Simulation summary

* amorphous SiO2 with 4.1 OH/nm², band of the bend of OH bonded to Si (mixed with the Si-O stretch of OH bonded to Si; motion of the slab's own bonds; the 2nd highest in wavenumber of 3 such; one mode per cell) at the reacting site before the step O-H* + SiMe3Cl → O-SiMe3* + HCl, A_cell = 1.5 nm²: r2SCAN+rVV10 (remark: such values missed their lab check in r2SCAN+rVV10; one small patch, and a learned potential made the glass) harmonic wavenumber 967 cm-1